Nb3N in Pnma was studied in r2SCAN, where its bulk modulus equals 207 GPa. ZrCuP in No. 139 was studied in r2SCAN, where its bulk modulus equals 150 GPa.